Calculated properties

| Compound | Symmetry | Case | Method | Remark | Result |
|---|---|---|---|---|---|
| Sc<sub>2</sub>In<sub>2</sub>AlN<sub>5</sub> | C2/m, #12 | - | DFT-r2SCAN | - | harmonic average of the effective mass of holes over crystal directions 0.722 m0 |
| In<sub>2</sub>AlGaO<sub>6</sub> | R3, #146 | - | DFT (LDA) | doubtful | harmonic average of the effective mass of holes over crystal directions 1.803 m0 |
| InGe2NbO8 | I-4m2 | - | mBJ | doubtful | harmonic average of the effective mass of holes over crystal directions 1.619 m0 |
| Tl<sub>3</sub>SiF<sub>7</sub> | P4/mbm, #127 | - | DFT-PBEsol | doubtful | harmonic average of the effective mass of holes over crystal directions 1.192 m0 |
| beta-GaS | - | ultrathin sheet, thickness 1 layer | r²SCAN+D3(BJ) | - | harmonic average of the effective mass of holes over crystal directions 3.877 m0 |
| ScGaGeSiO7 | P1 | - | rSCAN | - | harmonic average of the effective mass of holes over crystal directions 2.976 m0 |
| CdCl<sub>2</sub> | R-3m, #166 | - | r²SCAN+D3(BJ) | doubtful | harmonic average of the effective mass of holes over crystal directions 1.288 m0 |
| Pb2Si3C5 | C2 | - | DFT (LDA) | - | harmonic average of the effective mass of holes over crystal directions 0.540 m0 |
| NaLiAl<sub>2</sub>O<sub>4</sub> | C2/m, #12 | - | PBE+D2 | doubtful | harmonic average of the effective mass of holes over crystal directions 2.420 m0 |
| K<sub>4</sub>Ag<sub>2</sub>AsP | Amm2, #38 | - | DFT-PBE | - | harmonic average of the effective mass of holes over crystal directions 1.716 m0; polycrystalline shear modulus in the Voigt-Reuss-Hill approximation 10.48 GPa; E<sub>Hill</sub> 26.95 GPa; highest Γ-point phonon frequency of the simulation cell 277.0 cm-1; formation energy referenced to the Cmcm phases of K<sub>2</sub>AgAs and K<sub>2</sub>AgP 0.833 meV/atom; ν<sub>H</sub> 0.286 |
| Sb<sub>6</sub>SSe<sub>4</sub>Te<sub>4</sub> | Cm, #8 | ultrathin sheet, thickness 1 layer | rVV10 | doubtful | harmonic average of the effective mass of holes over crystal directions 0.272 m0 |
| Bi2ScSbSe2Te4 | Pm | - | PBE+D3(BJ) | - | harmonic average of the effective mass of holes over crystal directions 0.183 m0 |